When cubic PdCuZn₂ [Fm3̄m] is calculated with GAM, the lowest optical phonon at the zone centre (negative if imaginary) is 144.3 cm⁻¹.
When trigonal MgLuCuP₂ [P3m1] is calculated with HSE06, the mean electron mass is 0.39 m_e.
We ran r2SCAN+D4 on orthorhombic ordered Cd₀.₄Zn₀.₆S₀.₄Se₀.₆ [Imm2] (+1.5% biaxial strain in the (001) plane, other dimensions held) and found that its energy relative to the unstrained cell is 4.394 meV/atom and its mean in-plane stress, positive in tension is 1.945 GPa.
When tetragonal Ba₂SrIn [P4/mmm] is calculated with HISS+SOC (remark: without LO-TO splitting), the top optical phonon is 88 cm-1.
When monoclinic Ba₂SrPbPt₂O₆ [Cm] (-1.6% biaxial strain in the (010) plane) is calculated with HSE06, the lowest optical phonon at the zone centre (negative if imaginary) is 21.77 cm⁻¹.
We ran PBEsol on monoclinic AuBS₂ [P2₁] and found that its energy of formation is -0.16 eV/atom.
We ran HSE06 on rhombohedral RbNaLiAs [R3m] and found that its energy of formation is -0.50 eV/atom.
When tetragonal Fe₂PtPd [P4/mmm] is calculated with vdW-DF, the net moment is 1.66 μB/atom.
When AlB2P3 [P3m1] is calculated with r2SCAN (remark: without LO-TO splitting), the top optical phonon is 760 cm-1.
We ran AK13 on trigonal ZrAs₂O₆F₂ [P3̄m1] and found that its mean electronic relative permittivity is 2.830, its long-wavelength refractive index (mean over directions) is 1.682 and its birefringence (extraordinary less ordinary index) is -0.189.
We ran PBEsol+D3(BJ)-ATM on CsRbTe [P4/nmm] and found that its bulk modulus is 14 GPa.
We ran r2SCAN on cubic Zn₃IrSn₈ [Pm3̄m] and found that its energy of formation is 0.06 eV/atom.
We ran PBEsol on rhombohedral In₇P₄Sb₃ [R3m] and found that its shear modulus (Hill average) is 25.35 GPa, its Young's modulus (Hill average) is 65.63 GPa, its elastic constant C11 is 91.50 GPa, its elastic constant C12 is 35.04 GPa, its elastic constant C13 is 31.10 GPa and its elastic constant C33 is 101.3 GPa.
We ran r2SCAN on orthorhombic Al₅Ga [Cmmm] and found that its density is 3.535 g/cm³, its mean distance to the nearest neighbour is 2.799 Å, its lattice constant a is 4.059 Å, its lattice constant b is 12.05 Å, its lattice constant c is 3.931 Å and its mean distance from the Ga site to its 12 nearest neighbours is 2.837 Å.
We ran GW (G₀W₀@HSE06) on tetragonal In₂GeS [I4̄2d] and found that its computed band gap is 0.78 eV.
When 3R-CuAlO₂ is calculated with TASK, the computed band gap is 2.76 eV.
We ran PBEsol on monoclinic ordered In₀.₂₅Al₀.₇₅As₀.₂₅Sb₀.₇₅ [Cm] (+1% biaxial strain in the (001) plane) and found that its volume is 29.0 Å³/atom.
When tetragonal MgPtCu₂ [P4/mmm] is calculated with r2SCAN, the energy of formation is -0.39 eV/atom.
When LuCaPO [R-3m] is calculated with PBEsol, the elastic constant C13 is 53.17 GPa, the elastic constant C33 is 61.39 GPa, the elastic constant C44 is 54.49 GPa, the Poisson's ratio (Hill average) is 0.317, the longitudinal speed of sound in a polycrystal is 4.089 km/s and the transverse speed of sound in a polycrystal is 2.119 km/s.
When tetragonal ZrSc₅Ru₂Pt₄ [I4/mmm] is calculated with MACE-MPA-0 (machine-learned potential), the transverse speed of sound in a polycrystal is 2.142 km/s and the elastic Debye temperature is 275.7 K.
We ran r2SCAN on tetragonal VCu₃ [P4/mmm] and found that its density of states within about 0.4 eV of the Fermi level is 0.668 states/eV per atom.
We ran vdW-DF-cx on CdYAsSe [R3m] and found that its elastic constant C13 is 41.02 GPa, its elastic constant C33 is 73.49 GPa, its elastic constant C44 is 3.91 GPa, its Poisson's ratio (Hill average) is 0.432, its longitudinal speed of sound in a polycrystal is 3.448 km/s and its transverse speed of sound in a polycrystal is 1.194 km/s.
We ran HSE06 on tetragonal ordered Fe₂Sb₀.₇₅As₀.₂₅ [I4mm] and found that its computed band gap is 0.00 eV.
We ran DSH+SOC on trigonal Pb₂CdS₂Se [P3̄m1] and found that its computed smallest direct gap is 0.888 eV.
We ran HSE06 on orthorhombic AlB₃P₂Sb₂ [Cmm2] (remark: doubtful) and found that its computed smallest direct gap is 0.356 eV.
We ran PET-OMAD-S (machine-learned potential) on tetragonal HgSnBi₂ [I4̄2d] and found that its volume is 37.6 Å³/atom.
When monoclinic MgRuPb₂O₆ [C2/m] is calculated with MACE-MPA-0 (machine-learned potential), the bulk modulus is 113 GPa.
When rhombohedral Mg₃Ga₂O₆ [R3m] (-1.6% biaxial strain in the (0001) plane) is calculated with GW (G₀W₀@HSE06), the computed band gap is 5.36 eV.
We ran PET-MAD-S 1.6 (machine-learned potential) on monoclinic ordered Sn₀.₅Ge₀.₅ [C2/m] (at 2 GPa) and found that its volume is 27.9 Å³/atom.
We ran LDA on Mg6Zn3Cd [Cm] (remark: doubtful: it includes the strain energy of another functional's geometry) and found that its energy of mixing from Mg3Zn2 and Mg3Cd2 in the Immm structure is 7.876 meV/atom.
We ran PET-OMat-S (machine-learned potential) on rhombohedral LiHgN [R3m] and found that its elastic constant C44 is 3.34 GPa and its Poisson's ratio (Hill average) is 0.379.
We ran HSE06 on triclinic Ba₂LaRuO₆ [P1̄] (+1% biaxial strain in the (100) plane, other dimensions held) (remark: not the ground state) and found that its computed band gap is 2.23 eV.